Computed values

When a single H adatom on monolayer WS2 is calculated with transition-state theory on r2SCAN+rVV10 (remark: this method missed its lab check on barriers), the rate per path of hopping in the easiest direction (25 °C) is 2.3e+09 s⁻¹, the rate per path of hopping in the easiest direction (100 °C) is 1.4e+10 s⁻¹, the rate per path of hopping in the easiest direction (250 °C) is 1.2e+11 s⁻¹ and the rate per path of hopping in the easiest direction (400 °C) is 4.3e+11 s⁻¹. When the recoil ejection of Al from the surface of AlN(10-10) with a single F on each outermost Al and a single H on each outermost N (kick along the outward normal to the Al atom, which has 4 Al-N bonds to the surface and lies 2.45 Å below the highest atom, 0.93 nm² cell at 0 K) is calculated with DFT (r2SCAN) (remark: not checked against measurements), the frozen-atom removal energy (to take neutral Al far away with every atom frozen) is 13.99 eV. When a Cl atom (bonded to Al, and to Zr of the surface) of intact adsorbed AlMe2Cl on pristine (-111) facet of m-ZrO2 (coverage 0.75 per nm²) is calculated with PBEsol ΔSCF on r2SCAN+rVV10 geometries (remark: its lab check passed, but had no case like this), the core-level Cl 2p3/2 binding energy (from the vacuum level of the adsorbate-free surface, calibrated to one measured line) is 204.09 eV. When the reaction SiH3Cl* → SiH2Cl* + H* on Si-terminated tetragonal WSi2(112) precovered with 14.5 Si per nm² (1.24 nm² cell) is calculated with r2SCAN+rVV10//rev-vdW-DF2 (remark: the same calculation in rev-vdW-DF2 missed its lab check on clean surfaces' barriers; the surface itself rearranges; the layer rearranges into a lower form than its reference; an adsorbed state may be short-lived; the search may have missed a lower arrangement of the layer), the activation barrier from the adsorbed reactant is 0.34 eV. We ran RPBE on diffusion of the interstitial H along the Σ11 (113)[1-10] symmetric tilt grain boundary in fluorite NiSi2 (remark: not checked against measurements) and found that its migration barrier (along [1-10]) is 0.51 eV, its migration barrier (along [33-2]) is 0.86 eV, its migration barrier in the easiest direction minus the bulk's is 0.34 eV and its migration barrier in the easiest direction minus the bulk's, plus the segregation energy is -0.77 eV. When one Ar atom on free-standing monolayer 1H-MoSe2 with O in place of one Se of the upper face is calculated with RPBE-D3(0) on r2SCAN+rVV10 geometries (remark: r2SCAN+rVV10 missed its lab check on the few such cases measured), the adsorption energy (in its physisorption well on the upper side, negative if bound) is -0.150 eV and the adsorption energy (in its physisorption well on the way out below, negative if bound) is -0.095 eV. When one CO2 molecule on free-standing monolayer h-BN with a 13-atom hole (the three rings about one B) whose 9 rim atoms each carry one H (at the transition state for passing through) is calculated with HSE06-D3(BJ) on r2SCAN+rVV10 geometries, the theoretical gap between the filled and empty levels at Γ (in a periodic sheet of 92 atoms) is 5.34 eV. We ran r2SCAN+rVV10 on an F atom (in F5Ta; bonded to Ta; F-Ta 1.87 Å; one of 3 alike) of reacted TaF5 (turned into ClF5Ta (with Cl from the slab, on Si)) on Cl–Si(100)(2×1) with one Si–Cl bond per dimer atom (coverage 0.85 per nm²) (remark: other products may be lower) and found that its height above the adsorbate-free surface's top heavy atom is 1.5 Å.